DFT results

r2SCAN run on SrPt6B2 [No. 191] finished: hyperbolic spectral bandwidth Δ(ħω) = 0.00 eV, avg. Im ε_inter for λ from 800 to 2500 nm = 31
r2SCAN run on Ni3Sn4 [No. 12] finished: hyperbolic spectral bandwidth Δ(ħω) = 0.00 eV, avg. Im ε_inter for λ from 800 to 2500 nm = 37
r2SCAN run on Ir2HfIn [I4/mmm] finished: hyperbolic spectral bandwidth Δ(ħω) = 1.50 eV, avg. Im ε_inter for λ from 800 to 2500 nm = 8.2
r2SCAN run on MgTiPd14 [No. 123] finished: hyperbolic spectral bandwidth Δ(ħω) = 0.00 eV, avg. Im ε_inter for λ from 800 to 2500 nm = 55
r2SCAN run on Ca4Pd3Zn [No. 25] finished: hyperbolic spectral bandwidth Δ(ħω) = 0.00 eV, avg. Im ε_inter for λ from 800 to 2500 nm = 29
r2SCAN run on CaPdSn6 [No. 38] finished: hyperbolic spectral bandwidth Δ(ħω) = 0.00 eV, avg. Im ε_inter for λ from 800 to 2500 nm = 73
r2SCAN run on La3Mg2Pt3In [No. 38] finished: hyperbolic spectral bandwidth Δ(ħω) = 0.00 eV, avg. Im ε_inter for λ from 800 to 2500 nm = 38
r2SCAN+rVV10 run on Ag2SnSbSe4 [I4/mmm] finished: hyperbolic spectral bandwidth Δ(ħω) = 0.00 eV, avg. Im ε_inter for λ from 800 to 2500 nm = 34
r2SCAN+rVV10 run on BaLaPdSe3 [No. 63] finished: hyperbolic spectral bandwidth Δ(ħω) = 0.25 eV, avg. Im ε_inter for λ from 800 to 2500 nm = 4.9
r2SCAN run on Y2Ir2Al [C2/c] finished: hyperbolic spectral bandwidth Δ(ħω) = 0.00 eV, avg. Im ε_inter for λ from 800 to 2500 nm = 37
r2SCAN run on Ta4W3Al [No. 47] finished: hyperbolic spectral bandwidth Δ(ħω) = 0.00 eV, avg. Im ε_inter for λ from 800 to 2500 nm = 38
r2SCAN run on BaPt2In [P63/mmc] finished: hyperbolic spectral bandwidth Δ(ħω) = 0.29 eV, avg. Im ε_inter for λ from 800 to 2500 nm = 27